Calculated properties

r2SCAN+SOC run on InZnPd₂ [P4/mmm], neutral V_In, 32-atom cell, chemical potentials of the pure elements finished: defect formation enthalpy ΔH_f = 1.14 eV
optB88-vdW run on ScPdP [Pnma], neutral Pd-on-Sc antisite, 24-atom cell, from the pure elements (remark: doubtful: it includes the strain energy of another functional's geometry) finished: defect formation enthalpy ΔH_f = 3.35 eV
r²SCAN run on NiPt₁₄V [P4/mmm], neutral v_Pt (site 4 of 5), 32-atom cell, chemical potentials of the pure elements (remark: doubtful) finished: defect formation enthalpy ΔH_f = 1.05 eV
N12 run on CsBeBr3 [R3m], neutral Br vacancy, 35-atom cell, from the pure elements (remark: doubtful: it includes the strain energy of another functional's geometry) finished: defect formation enthalpy ΔH_f = 3.40 eV
DFT-LDA run on AlSc₅N₆ [P3̄m1], neutral Oᵢ, 48-atom cell, chemical potentials of the pure elements (remark: doubtful: it includes the strain energy of another functional's geometry) finished: defect formation enthalpy ΔH_f = -0.32 eV
r²SCAN run on SnZr₅Sb₂ [C2/c], neutral V_Zr (site 1 of 3), 32-atom cell, chemical potentials of the pure elements finished: defect formation enthalpy ΔH_f = 1.71 eV
vdW-DF-cx run on In₂AgAu₂ [Pmmn], neutral V_Au (next to 2 Ag and 6 In), 30-atom cell, chemical potentials of the pure elements (remark: doubtful: it includes the strain energy of another functional's geometry) finished: defect formation enthalpy ΔH_f = 0.93 eV
DFT-LDA run on PtNbHfS₆ [P3m1], neutral Pt_Nb, 36-atom cell, chemical potentials of the pure elements (remark: doubtful: it includes the strain energy of another functional's geometry) finished: defect formation enthalpy ΔH_f = 2.79 eV
r2SCAN+SOC run on BaTeI [C2/m], neutral V_I, 30-atom cell, chemical potentials of the pure elements (remark: doubtful: it includes the strain energy of another functional's geometry) finished: defect formation enthalpy ΔH_f = 2.88 eV
PET-OMat-S (machine-learned potential) run on TaNb2Mo2Si10 [Fmmm], neutral Si vacancy (next to 2 Mo, 5 Si and 3 Ta), 45-atom cell, from the pure elements finished: defect formation enthalpy ΔH_f = 2.77 eV
SevenNet-l3i5 (machine-learned potential) run on ordered In₀.₆Ga₀.₄N [Imm2], neutral V_Ga, 30-atom cell, chemical potentials of the pure elements finished: defect formation enthalpy ΔH_f = 7.13 eV
optB88-vdW run on TaHfSe [P4/nmm], neutral V_Hf, 24-atom cell, chemical potentials of the pure elements (remark: doubtful: it includes the strain energy of another functional's geometry) finished: defect formation enthalpy ΔH_f = 2.33 eV
rev-vdW-DF2 run on Pt2Se3Te [P1], neutral Pt vacancy (next to 4 Se and 2 Te), 36-atom cell, from the pure elements (remark: doubtful: it includes the strain energy of another functional's geometry) finished: defect formation enthalpy ΔH_f = 1.90 eV
r2SCAN+D3(BJ) run on ordered In₀.₂₅Ga₀.₇₅Se₀.₇₅S₀.₂₅ [R3m], neutral V_Ga (next to 1 In and 3 Se), 32-atom cell, chemical potentials of the pure elements finished: defect formation enthalpy ΔH_f = 2.65 eV
WC run on ordered In₀.₃₇₅Al₀.₆₂₅P₀.₇₅Sb₀.₂₅ [Cm], neutral V_P (site 1 of 6), 48-atom cell, chemical potentials of the pure elements (remark: doubtful: it includes the strain energy of another functional's geometry) finished: defect formation enthalpy ΔH_f = 3.87 eV
r²SCAN run on Pd₃Sr₂AsP₂ [Immm], neutral Asᵢ, 32-atom cell, chemical potentials of the pure elements finished: defect formation enthalpy ΔH_f = 1.98 eV